{"compound": "a-SiO2 (4.1 OH/nm²)", "system": "MoO2Cl2 adsorbed on a full inhibitor layer of butyl(dimethylamino)dimethylsilane (bound by SiMe2(nBu)(NMe2) + H* → SiC6H15* + C2H7N; 2.1 per nm²), less one molecule per cell,, surface cell area 1.45 nm²", "method": "r2SCAN+rVV10", "remark": "not checked against measurements; one patch of a glass that a learned potential made; the slab has a lower form", "molecular adsorption energy (negative if bound) [eV]": -0.69}
{"compound": "a-Al2O3 (7.2 OH/nm²)", "system": "MoCl5 adsorbed on a full inhibitor layer of CF3COOH (bound by CF3COOH + OH* → C2O2F3* + H2O; 3.6 per nm²), surface cell area 1.11 nm²", "method": "optB88-vdW//r2SCAN+rVV10", "remark": "not checked against measurements; includes a rearrangement of the surface; one patch of a glass that a learned potential made; the slab has a lower form", "molecular adsorption energy (negative if bound) [eV]": -0.96}
{"compound": "clean Mo(110)", "system": "bis(ethylbenzene)molybdenum adsorbed on a full inhibitor layer of pyridine (bound by pyridine → C5H4N* + ½ H2; 4.6 per nm²), surface cell area 1.54 nm²", "method": "optB88-vdW//r2SCAN+rVV10", "remark": "not checked against measurements; a structure isn't fully relaxed", "molecular adsorption energy (negative if bound) [eV]": -0.98}
{"compound": "amorphous Si3N4 with 4.3 NH2 and 4.3 NH per nm²", "system": "(2,4-dimethylpentadienyl)(ethylcyclopentadienyl)ruthenium adsorbed on a full inhibitor layer of acetylacetone (enol) (bound by Hacac + NH2* → C5H7O2* + NH3; 3.4 per nm²), less one molecule per cell,, 1.16 nm² cell", "method": "optB88-vdW//r2SCAN+rVV10", "remark": "not checked against measurements; crowded by its periodic images; one patch of a glass that a learned potential made; the slab has a lower form", "molecular adsorption energy (negative if bound) [eV]": -1.17}
{"compound": "bare Ru(0001)", "system": "(cyclopentadienyl)tris(dimethylamido)hafnium adsorbed on a full inhibitor layer of benzaldehyde (bound by benzaldehyde → C7H5O* + ½ H2; 2.5 per nm²), less one molecule per cell,, 1.57 nm² cell", "method": "rev-vdW-DF2//r2SCAN+rVV10", "remark": "not checked against measurements", "molecular adsorption energy (negative if bound) [eV]": -0.98}
{"compound": "bare TiN(100)", "system": "tricarbonyl(trimethylenemethane)ruthenium adsorbed on a full inhibitor layer of aniline (bound by aniline → C6H6N* + ½ H2; 4.5 per nm²), 1.78 nm² cell", "method": "rev-vdW-DF2//r2SCAN+rVV10", "remark": "not checked against measurements; its electronic state is in doubt", "molecular adsorption energy (negative if bound) [eV]": -0.35}
{"compound": "a-HfO2 (6.7 OH/nm²)", "system": "pyrrole adsorbed, surface cell area 1.19 nm²", "method": "ωB97M-V//r2SCAN+rVV10", "remark": "not checked against measurements; one patch of a glass that a learned potential made", "molecular adsorption energy (negative if bound) [eV]": -0.97}
{"compound": "clean W(110)", "system": "bis(ethylcyclopentadienyl)ruthenium adsorbed on a full inhibitor layer of aniline (bound by aniline → C6H6N* + ½ H2; 2.0 per nm²), less one molecule per cell,, surface cell area 1.48 nm²", "method": "r2SCAN+rVV10", "remark": "not checked against measurements", "molecular adsorption energy (negative if bound) [eV]": -3.36}
{"compound": "amorphous WO3 with 4.1 × 10¹⁴ OH/cm² (model of W native oxide)", "system": "bis(acetylacetonato)dicarbonylruthenium adsorbed, surface cell area 1.46 nm²", "method": "r2SCAN+rVV10", "remark": "not checked against measurements; one patch of a glass that a learned potential made", "molecular adsorption energy (negative if bound) [eV]": -1.26}
{"compound": "amorphous TiO2 with 4.1 OH per nm²", "system": "HfI4 adsorbed, 1.46 nm² cell", "method": "rev-vdW-DF2//r2SCAN+rVV10", "remark": "not checked against measurements; one patch of a glass that a learned potential made", "molecular adsorption energy (negative if bound) [eV]": -1.84}
{"compound": "disordered RuO2 on Ru(0001) with an OH density of 3.8 nm⁻² (ruthenium native-oxide model)", "system": "tricarbonyl(trimethylenemethane)ruthenium adsorbed on a full inhibitor layer of butanethiol (bound by BuSH + OH* → C4H9S* + H2O; 3.8 per nm²), less one molecule per cell,, surface cell area 1.57 nm²", "method": "rev-vdW-DF2//r2SCAN+rVV10", "remark": "not checked against measurements; its electronic state is in doubt; one patch of a glass that a learned potential made; the reference layer relaxed to a lower form", "molecular adsorption energy (negative if bound) [eV]": -0.50}
{"compound": "amorphous MoO3 with an OH density of 4.1 nm⁻², as a model of native Mo oxide", "system": "pyridine adsorbed, surface cell area 1.46 nm²", "method": "HSE06-D3(BJ)//r2SCAN+rVV10", "remark": "not checked against measurements; one patch of a glass that a learned potential made", "molecular adsorption energy (negative if bound) [eV]": -0.96}
{"compound": "clean Cu(111)", "system": "butyl(dimethylamino)dimethylsilane adsorbed, surface cell area 1.48 nm²", "method": "optB88-vdW//r2SCAN+rVV10", "remark": "not checked against measurements", "molecular adsorption energy (negative if bound) [eV]": -1.15}
{"compound": "OH-terminated wz-CoO(0001), 5.7 bridge-bonded OH per nm², a model for cobalt's native oxide", "system": "MoCl5 adsorbed on a full inhibitor layer of butanethiol (bound by BuSH + OH* → C4H9S* + H2O; 5.7 per nm²), less one molecule per cell,, surface cell area 1.40 nm²", "method": "HSE06-D3(BJ)//r2SCAN+rVV10", "remark": "not checked against measurements; it binds more strongly between the inhibitors; its electronic state is in doubt; the adsorbed precursor has a lower state, perhaps behind a barrier; the adsorbed precursor is ionized, so this holds only at about one per cell", "molecular adsorption energy (negative if bound) [eV]": -0.47}
{"compound": "H-passivated Si(100)-2×1 with each dimer atom bonded to one H", "system": "HfCl4 adsorbed, surface cell area 1.18 nm²", "method": "optB88-vdW//r2SCAN+rVV10", "remark": "not checked against measurements", "molecular adsorption energy (negative if bound) [eV]": -0.57}